DFT results

compound  symmetry  case  theory  remark  result
Mn substituting for Ni at the Σ5 (310)[001] symmetric tilt grain boundary in CsCl-type NiAl  -  1.29 solute atoms per nm²  GGA-PBEsol  -  magnetic moment at the Mn solute site 2.70 μB
cubic Laves phase Al2Lu  Fd-3m  r2SCAN structure  r²SCAN with spin–orbit coupling + Boltzmann transport with a constant relaxation time  the same calculation in r2SCAN missed its lab check on Hall coefficients for a constant mean free path  295 K ordinary Hall coeff. (low field, − for electrons, + for holes) 4.17 ×10⁻¹⁰ m³/C
a rearranged form of bare monoclinic HfO2(001), after adsorbing 17.1 HF per nm²  -  1.05 nm² cell  r²SCAN+rVV10  a rebuilt layer, which a real surface needn't reach  change in vacuum level on surface modification, aligned to the potential in the slab interior -1.11 eV
chlorine-terminated Si(001)-2×1 surface  -  reaction BH3(g) + Cl* → BH2* + HCl(g) (exchange with a surface group; the two bonds swap partners) at a surface Ge atom next to Si, periodic cell with a 2.36 nm² cross section  transition-state theory on HSE06-D3(BJ)//r²SCAN+rVV10 with a ωB97M-V cluster correction  not checked against measurements  log_10 r for barrier crossing from the gas phase (r in s⁻¹ per unoccupied site, p = 1 Torr, T = 400 °C) -10.6; log_10 r for barrier crossing from the gas phase (r in s⁻¹ per unoccupied site, p = 1 Torr, T = 600 °C) -7.5; log_10 r for barrier crossing from the gas phase (r in s⁻¹ per unoccupied site, p = 1 Torr, T = 800 °C) -5.5; log_10 r for barrier crossing from the gas phase (r in s⁻¹ per unoccupied site, p = 1 Torr, T = 1000 °C) -4.2
clean TiN (100) facet  -  reaction [C6H6N]* + MoOF4 → F* + [C6H6N]MoOF3* at a full inhibitor layer of aniline (bound by aniline → C6H6N* + ½ H2; 4.5 per nm²), 1.78 nm² supercell, gas pressure 10 Pa  transition-state theory on optB88-vdW//r²SCAN+rVV10  not checked against measurements; from a constrained structure, not a true saddle; in the adsorbed product the ligand only bridges to the surface; other bonds change too; the adsorbed precursor is ionized, so this holds only at about one per cell; the top may be a constrained point on the way into the layer; with estimated vibrations  base-10 logarithm of the per-site net rate in s⁻¹ at 250 °C, assuming no competing reactions -7.6; base-10 logarithm of the per-site net rate in s⁻¹ at 400 °C, assuming no competing reactions -5.9; base-10 logarithm of the per-site net rate in s⁻¹ at 550 °C, assuming no competing reactions -4.7
the Σ35 (513)[11-2] symmetric tilt grain boundary in fcc Ir  -  -  r²SCAN  not checked against measurements  work of separation of the interface 4.82 J/m^2
wurtzite GaN with B on 4.17% of the cation sites  -  (0001) film at -2% biaxial strain, one quasi-random Ga46B2N48 cell  GGA-PBEsol  not checked against measurements  k_t² 0.6 %
bond scission in a free YCl3(PH3) molecule to form YCl3 and PH3  -  -  CCSD(T)//ωB97X-D3(BJ)  not checked against measurements  ΔE_diss(0 K) 0.86 eV